Simulation summary

HSE06 on r2SCAN geometries run on reduced-density amorphous InGaZnO₄ (ρ = 5.24 g cm⁻³), Ga atom (bonded to 4 O; 1.98 Å from the defect) at an O vacancy holding one H (charge +1; as H on metal; the missing O was bonded to 1 In, 2 Ga and 1 Zn; nearest metals Ga at 2.0 Å, Ga at 2.0 Å, Zn at 2.1 Å, In at 2.4 Å and Zn at 3.7 Å) (remark: such values missed their lab check; a learned potential made the glass; the structure isn't a minimum in HSE06) finished: ⁷¹Ga QCC (C_Q) = -14.9 MHz